DFT results

compound & space group & system & functional & remark & result \\
\hline
Al$_5$NiRh$_4$ & P4/mmm & - & DFT (r2SCAN) & - & density 7.774 g/cm^3; average nearest-neighbor distance ⟨d$_{NN}$⟩ 2.553 Å; unit cell dimension a 2.970 Å; lattice constant c 14.66 Å; average nearest-neighbor distance at the 8-coordinate Rh site 2.577 Å \\
SnInAlMgO$_6$ & R3 & - & DFT (r2SCAN) & - & formation energy per atom -2.4 eV per atom \\
SnSr$_2$H$_8$ & C2/m & +2% equibiaxial strain in (001), other strain components zero & hybrid DFT (HSE06) & - & theoretical energy band gap 3.1 eV \\
In$_3$Au$_3$Ni$_3$Pd & P3m1 & - & TASK & doubtful: the average over energy may be far from the value at the Fermi level itself, and can even change the other way & density of electronic states g(E) within roughly 0.2 eV on either side of the Fermi level 0.471 states/eV per atom \\